## otherwise hydrogen-covered silicon (111) surface, reaction SiH3Cl(g) → SiH3* + Cl* (dissociative adsorption) at two neighbouring top atoms (bare Si and bare Si), 1.15 nm² slab cell
r2SCAN+rVV10 results
remark: not checked against measurements
adsorption energy before reaction (negative if bound): -0.26 eV
reaction energy (from the separated reactants to the product): -2.60 eV

## α-cristobalite SiO2(101) with 4.9 Si-CH3 per nm², etch step (*O)3Si(CH3) + HF(g) → (*O)3SiF + CH4(g) (HF replacing CH3), 1.63 nm² cell
rev-vdW-DF2//r2SCAN+rVV10 results
remark: not checked against measurements
adsorption energy before reaction (negative if bound): -0.43 eV
reaction energy (from the separated reactants to the separated products): -1.55 eV
reaction energy (from the separated reactants to the adsorbed products, before desorption): -1.61 eV
desorption energy of the gaseous product: 0.06 eV